Simulation summary

compound	space group	system	method	result
SnGe	P2/c	-	DFT (PBE)	mean density of states in a window of roughly ±0.2 eV centred on EF 0.473 states/eV per atom
AlInMgO4	No. 74	-0.75% biaxial strain in the (001) plane	DFT (PBEsol)	hole eff. mass (directional harmonic avg.) 1.431 m_0; ΔE vs. the undeformed cell 0.948 meV per atom; ⟨σ∥⟩ (tension positive) -1.605 GPa
Li2FeC2O6	P21/c	-	r2SCAN meta-GGA	net magnetic moment μ 0.00 μB per atom
Co4NiSi10	I4/m	-2.25% biaxial strain in the (001) plane	DFT (PBEsol)	cell parameter a 8.218 Å; unit-cell parameter c 5.482 Å; density 5.161 g/cc; average distance from each atom to its closest neighbor 2.287 Å; shortest center-to-vertex distance in the Ni coordination polyhedron 2.313 Å; d_max from Ni to its first coordination shell 2.313 Å